[HSE06 hybrid DFT] D022 VAl3 in I4/mmm, +4.5% shear strain between [100] and [001]: computed band gap = 0.00 eV